First-principles data

Calculations on MoO2Cl2 adsorbed on a full inhibitor layer of hexamethyldisilazane (bound by SiMe3(NHSiMe3) + H* → SiC3H9* + SiC3H11N; 2.8 per nm²), less one molecule per cell, on amorphous SiO2 with 4.1 OH/nm² (surface cell area 1.45 nm²) with HSE06-D3(BJ)//r2SCAN+rVV10 (remark: not checked against measurements; one patch of a glass that a learned potential made; the slab has a lower form) yield an energy of molecular adsorption, with negative values meaning bound of -0.67 eV. Calculations on (cyclopentadienyl)tris(dimethylamido)hafnium adsorbed on a full inhibitor layer of 1,3-dimethylimidazol-2-ylidene (bound by IMe → C5H7N2* + ½ H2; 3.4 per nm²) on bare (110) face of tungsten (surface cell area 1.48 nm²) with rev-vdW-DF2//r2SCAN+rVV10 (remark: not checked against measurements) yield an energy of molecular adsorption, with negative values meaning bound of -0.71 eV.